Computed values

Sc2Ni12Ge7 (P-6)
functional: DFT-r2SCAN
volume per atom: 13 Å3/atom

orthorhombic CeTeBr (Pnma, orthorhombic)
functional: r2SCAN+rVV10
remark: the magnetic order is undecided
largest local moment: 1.02 μ_B
μ_0M_s: 0.11 T
energy of the lowest non-ferromagnetic order relative to the ferromagnetic state: 0.0 meV per magnetic atom

tetragonal NaCa₂NTe (P4/mmm, tetragonal)
functional: DFT-PBEsol
modulus of rigidity (G): 42 GPa
E-modulus: 100 GPa

Mg2Ni3Pt (R-3m), (10-14) surface
functional: DFT-r2SCAN
specific surface energy: 1.8 J/m²

orthorhombic Y₂AlO₄Cl (Pbcm, orthorhombic)
functional: r2SCAN+rVV10
calculated band gap Eg: 5.1 eV

rhombohedral CdSnF₆ (R-3, rhombohedral)
functional: r2SCAN+rVV10
hole self-trapping energy: 1.36 eV
self-trapped hole (STH) level above Ev: 4.03 eV

trigonal Hf₂Ru₅Ga₂ (P-3m1, trigonal), (11-21) facet
functional: DFT-r2SCAN
specific surface energy: 2.3 J/m²

tetragonal Ca₅Mg₄Si₄ (I4/m, tetragonal)
functional: DFT-r2SCAN
modulus of rigidity (G): 33 GPa
E-modulus: 81 GPa